Calculated properties

With harmonic transition-state theory on RPBE//rev-vdW-DF2, we obtain for Al(CH3)2Cl* ⟶ Al(CH3)2* + Cl* on a 10.0 nm⁻² Cl-precovered, Al-terminated Al3Ti(110) surface (slab area 1.4 × 10⁻¹⁴ cm² per cell) (remark: the surface itself rearranges; the layer rearranges into a lower form than its reference; an adsorbed state may be short-lived; counts from the reactant's rearranged layer; may include a further rebuilding of the surface; may be too fast, as any rise to the separated fragments isn't counted; the reactant is unbound in this method, so this means little) a log10 k_fwd (s⁻¹) at 200 °C of 11.8, a log10 k_fwd (s⁻¹) at 300 °C of 11.9 and a log10 k_fwd (s⁻¹) at 400 °C of 12.0.

Calculations on CO adsorbed on a free monolayer of MoSe2 (coverage 0.66 per nm², intact) with ωB97M-V//r2SCAN+rVV10 (remark: not checked against measurements) yield an adsorbate binding energy Eb (more negative = stronger binding) of -0.12 eV.

With r2SCAN, we obtain for dissolved Nb in RuTi (Pm-3m) (rich limits set by the pure elements or spontaneous vacancies, ignoring other compounds) (remark: this method missed its lab check; this route is in doubt) an equilibrium activation energy Q for diffusion via Ru vacancies in the Ru-rich limit, measured from its lowest-energy site of 9.65 eV and an equilibrium Ea for Ru-vacancy-assisted diffusion from the ground-state site, Ti-rich of 5.35 eV.

With PBEsol, we obtain for Hf0.5Zr0.5O2 (polar orthorhombic Pca2₁) doped with La on 12.5% of the cation sublattice and charge-balanced by vacancies on 3.12% of O sites (coherent with the (111) plane of the polar phase at 0% biaxial strain, in its own most stable orientation, one SQS supercell (Hf14Zr14La4O62)) (remark: not checked against measurements) an energy above the polar Pca2_1 film of 0.0 meV per formula unit.

Calculations on an In atom (bonded to 5 O; 3.88 Å from the defect) at interstitial H (charge -1; as a hydroxyl; nearest metals Ga at 2.4 Å, In at 2.4 Å, In at 2.5 Å, In at 2.7 Å and In at 3.5 Å) in amorphous In-Ga oxide (In:Ga = 3:1) with LAK on r2SCAN geometries (remark: such values missed their lab check, which had only other elements; a learned potential made the glass; metals trap two of the electrons, and in HSE06 such forms are almost never as stable as charge +1; includes a lasting rearrangement of the glass) yield a ¹¹⁵In nuclear quadrupole coupling constant (C_Q) of 304 MHz.

Calculations on a surface Al atom (bonded to F and 3 N; 1.7 Å below the adsorbate-free surface's top heavy atom; one of 3 alike) beside intact adsorbed acetylacetone (enol) on AlN(0001) slab with three F adatoms per four first-layer Al atoms (adsorbate coverage of 1.00 per nm²) with r2SCAN on r2SCAN+rVV10 geometries (remark: the slab has an unscreened polarization field; a bond of the surface opens) yield a ground-state Bader charge of Al of 2.43 e, a Bader charge on core-ionised Al, counting the hole's positive charge of 2.79 e and a full span of initial-state Al 2p3/2 XPS shifts within the set of like atoms (highest − lowest) of 0.09 eV.

With r2SCAN+rVV10, we obtain for polar orthorhombic (Pca21) Hf0.5Zr0.5O2 with Ga on 12.5% of the cation sites and compensating vacancies on 3.12% of the O sites ((001) film at +2% biaxial strain, one quasi-random Hf14Zr14Ga4O62 cell, uniform polarization reversal through the tetragonal structure) (remark: not checked against measurements; the polar phase is strongly distorted; the band's highest image may be no saddle; the tetragonal structure is distorted; the reversed state isn't stable) a barrier for reaching the tetragonal structure of 7.3 meV per formula unit.

Calculations on a bilayer of HfSSe (Se-Hf-S from the bottom) on GaSe in AbbA AcB stacking (sites lettered from the bottom, anions in capitals, strained to a common lattice) with r2SCAN+rVV10 (remark: not checked against measurements) yield a relative stacking energy (AbbA BaC set to zero) of 61.94 meV per unit cell, a vertical distance between the nearest atomic planes of adjacent layers of 3.843 Å and an electrostatic potential of the top vacuum region relative to the bottom one of -20.0 mV.

Calculations on an O atom (bonded to 2 Ga and 2 Zn; 3.66 Å from the defect) at an O vacancy (charge +2; the missing O was bonded to 2 Ga and 1 Zn; nearest metals Zn at 2.2 Å, Ga at 2.4 Å, Ga at 2.9 Å, Zn at 3.3 Å and Ga at 3.3 Å) in gallium zinc oxide (amorphous, 5 Ga per 1 Zn) with HSE06 on r2SCAN geometries (remark: such values missed their lab check; a learned potential made the glass; includes a lasting rearrangement of the glass) yield a C_Q(¹⁷O) of -1.97 MHz.

With r2SCAN on r2SCAN+rVV10 geometries, we obtain for a surface Al atom (bonded to F and 4 O, and to C of the adsorbate; 1.8 Å below the adsorbate-free surface's top heavy atom) beside intact adsorbed CF2 on amorphous Al2O3 with 7.2 F per nm² (coverage 0.90 per nm²) (remark: one small patch, and a learned potential made the glass; the surface is metastable, as it has a lower form; at best metastable, as a reacted form is lower) a ground-state Bader charge of Al of 2.51 e and a Bader charge on core-ionised Al, counting the hole's positive charge of 2.94 e.

With HISS, we obtain for substitutional gold on the indium site in bixbyite In2O3 (Ia-3, cubic) (on In bonded to 6 O at 2.18 Å on average, magnetization 0 μB per cell at charge +2 and 1 μB per cell at charge +1) (remark: one charge is never the lowest (negative U); the host also self-traps holes; such values missed their lab check) a classical (Franck-Condon) emission energy for radiative hole capture at charge +1 of 0.33 eV and a vertical photoionization energy for hole emission from charge state +2 of 3.28 eV.

Calculations on a Zn atom (with a share of the trapped electrons; neighbours O at 2.01, 2.07 and 2.07 Å; nearest metal Ga at 2.40 Å; 1.41 Å from the defect) at an O vacancy with one H 3.6 Å away (charge -1; as H on metal; the missing O was bonded to 2 In and 1 Zn; the metals nearest to the vacant site are Zn at 1.4 Å, Ga at 1.5 Å, In at 2.4 Å, Zn at 2.9 Å and Zn at 3.5 Å) in amorphous InGaZnO4 quenched at 3 K/ps with LAK ΔSCF on r2SCAN geometries (remark: not checked against measurements; a learned potential made the glass; metals trap two of the electrons, and in HSE06 such forms are almost never as stable as charge +1; without the cell's charged background, about 0.2 eV higher per unit of positive charge) yield a Zn 2p BE shift vs. mean Zn BE of the defect-free film of 0.04 eV.

Calculations on interstitial H near SiO2 on polar Al0.25Ga0.75N faces (3.4 Å into the Al0.25Ga0.75N from interface 1, the metal face, (0001), of Al0.25Ga0.75N against SiO2, bonded to 1 N at charge +1, bonded to 2 Al + 1 Ga at charge -1, Fermi level at the VBM of Al0.25Ga0.75N, against H2 molecules) with HSE06 (remark: one site in one model; the H stays a proton, with its electrons on the stack's own atoms; not checked against measurements) yield a defect formation energy E_f for q = 0 of 2.65 eV.

Calculations on an ordered substitutional alloy with As occupying 1/16 of the Cu sites in Cu (Fm-3m, cubic) (neutral Cu15As cell with Im-3m symmetry, [110] tension, lateral contraction and shears free to relax) with r2SCAN yield a strain energy at 1% tensile strain of 0.5 meV atom⁻¹, a strain energy at 2.5% tensile strain of 2.7 meV atom⁻¹, a strain energy at 5% tensile strain of 9.1 meV atom⁻¹, a strain energy at 6.2% tensile strain of 13.0 meV atom⁻¹, a strain energy at 7.5% tensile strain of 17.1 meV atom⁻¹ and a strain energy at 8.8% tensile strain of 21.1 meV atom⁻¹.

Calculations on fluorine hopping between interstitial positions in ZrSi2 (Cmcm, orthorhombic) ((010) in-plane diffusion, highest-lying saddle configuration, fluorine neighboured by 2 Si and 1 Zr) with r2SCAN (remark: rough, from a coarse k-mesh) yield a relaxation volume of 13.0 Å³.

With HSE06, we obtain for a Si atom (bonded to 3 O at 1.61 to 1.65 Å and 1 S at 2.13 Å; bonded to the added S; 0.2 Å into the amorphous SiO2 from the interface) at an O vacancy with added S (charge 0; 0.7 Å into the amorphous InGaZnO4 from the interface) in a stack of amorphous SiO2 film on amorphous InGaZnO4 (remark: one small model of the interface) an IAO partial charge on Si in the ground state of 1.56 e.

Calculations on an oxygen vacancy defect neighboring substitutional niobium on the zirconium site in monoclinic ZrO2 (P2_1/c, monoclinic) (most stable geometry for each charge state) with DD-r2SCAN (remark: the supercell may bias an open shell's anisotropy; not checked against measurements) yield a strain derivative of the defect formation energy, dE_f/dε, for biaxial tension in the (001) plane, q = -1, EF at the VBM of -37 meV/% and a formation energy change per unit tensile strain under [100] uniaxial stress, q = -1, EF at the valence band maximum of -46 meV/%.

Calculations on an O atom (bonded to 4 Zn; 3.44 Å from the defect) at an O vacancy (charge 0; the missing O was bonded to 1 In and 3 Zn; nearest metals In at 2.1 Å, Zn at 2.2 Å, Zn at 2.5 Å, Zn at 2.7 Å and Zn at 3.1 Å) in indium zinc oxide (amorphous, 1 In per 5 Zn) with r2SCAN (remark: not checked against measurements; a learned potential made the glass; it may ionize in a larger cell; with the core hole its sign may differ) yield an initial-state O 1s core-level binding energy shift relative to the O average in the defect-free film of -0.06 eV and an initial-state contribution to the O 1s binding energy shift, referenced to the same atom with no defect present of 0.07 eV.

Calculations on the nearest metal to an H on metal at an O vacancy holding two H (charge +2) in a-InGaZnO (In:Ga:Zn = 3:2:1) with r2SCAN ΔSCF (remark: not checked against measurements; a learned potential made the glass; without the cell's charged background, about 0.2 eV higher per unit of positive charge) yield a site-averaged Ga 2p CLS (4 Ga sites, site BE minus mean Ga BE in the defect-free film) of 0.23 eV, a ΔEB(Ga 2p) relative to the Ga average in the defect-free film (minimum of 4 Ga sites) of 0.09 eV and an Eb(Ga 2p, highest of 4 Ga sites) − Eb(Ga 2p, defect-free film mean) of 0.30 eV.

Calculations on a Ga atom (bonded to 6 O; to 5 O without the defect; 2.50 Å from the defect) at interstitial H (charge -1; as a hydroxyl; nearest metals In at 2.4 Å, Ga at 2.5 Å, Ga at 2.7 Å, In at 2.8 Å and In at 2.8 Å) in a-InGaZnO (In:Ga:Zn = 1:4:1) with r2SCAN (remark: such values missed their lab check; a learned potential made the glass; metals trap two of the electrons, and in HSE06 such forms are almost never as stable as charge +1; includes a lasting rearrangement of the glass) yield a C_Q(⁷¹Ga) of 12.1 MHz and an EFG tensor asymmetry of 0.51.

Calculations on an oxygen vacancy defect neighboring substitutional carbon on the oxygen site in monoclinic HfO2 (O sites with 4 Hf ligands, mean bond length 2.20 Å, and 3 Hf ligands, mean bond length 2.08 Å, net spin moment 1 μB when the charge is +3 and 0 μB when it is +2, metastable geometry at charge +3) with r2SCAN (remark: it has rearranged away from the named sites; one charge is never the lowest (negative U); the host also self-traps holes; such barriers missed their lab check, and real ones can be far lower) yield a hole capture barrier Eb (classical, CCD, initial charge state q = +2) of 0.02 eV and an Eb (Marcus), hole capture, q = +2 of 0.02 eV.

With r2SCAN ΔSCF on r2SCAN+rVV10 geometries, we obtain for an N atom (in C2H6N; bonded to 2 C, and to Ti of the surface) of the adsorbed product of the step Sn(NMe2)4 → Sn(NMe2)3* + NMe2* on bare TiN(100) surface (adsorbate coverage of 0.86 per nm²) (remark: not checked against measurements; the product may have lower forms) a N 1s initial-state CLS (vs. N bonded to 2 C and Sn in gas-phase TDMASn, adsorbate-free surface work function added) of -0.72 eV.

With HSE06, we obtain for H_i close to the Si(001)–HfSiO4 boundary (7.9 Å into the Si from interface 2, lower (001) face of Si against HfSiO4, bonded to 2 Si at charge +1 and to 1 Si at charge -1) (remark: one site in one model; a metastable level; this method missed its lab check) a vertical trap level ET − EV(Si) for charge +1 → 0 of 0.92 eV, an E(q = 0, geometry of q = +1) − E(q = 0, relaxed geometry) of 0.09 eV, a vertical trap level ET − EV(Si) for charge 0 → +1 of 0.76 eV, an E(q = +1, geometry of q = 0) − E(q = +1, relaxed geometry) of 0.08 eV and a mass-weighted structural difference between the equilibrium geometries in charge states +1 and 0 of 1.4 amu^½ Å.

Calculations on a C atom (bonded to 2 H, N and C, and to W of the surface) of intact adsorbed Hf(NEtMe)4 on clean (110) surface of tungsten (adsorbate coverage of 0.67 per nm²) with RPBE ΔSCF on r2SCAN+rVV10 geometries (remark: not checked against measurements) yield a core-level C 1s binding-energy shift (relative to C bonded to 2 H, N and C in gaseous Hf(NEtMe)4, after adding the adsorbate-free surface's work function) of -0.50 eV.